formula, method, result
C2/m Hf2Te(001) on R3m InSe(0001), r²SCAN+rVV10, shortest film–substrate distance 2.62 Å; interfacial dipole -1.22 eV
Pm-3n Nb3Pt(100) on Pnma NaMgF3(101), r²SCAN+rVV10, shortest film–substrate distance 2.15 Å; interfacial dipole 1.28 eV
PdAs2(110)/BAs(110) interface, r²SCAN+rVV10, shortest film–substrate distance 2.03 Å; interfacial dipole -0.41 eV
Nb3B4(001)/monoclinic HfZrO4(001) [ferroelectric hafnia (100)] interface, r²SCAN+rVV10, shortest film–substrate distance 2.02 Å; interfacial dipole -0.31 eV
Ti3AlC(100)/cubic CdSe(110) interface, r²SCAN+rVV10, shortest film–substrate distance 2.35 Å; interfacial dipole 0.08 eV
ScSe(100)/Ba2OTe(001) interface, r²SCAN+rVV10, shortest film–substrate distance 3.23 Å; interfacial dipole 0.80 eV
Pt(111)/AgTaF6(102) interface, r²SCAN+rVV10, shortest film–substrate distance 2.35 Å; interfacial dipole -1.44 eV
CuRhO2(01-12)/cubic C(111) interface, r²SCAN+rVV10, shortest film–substrate distance 1.42 Å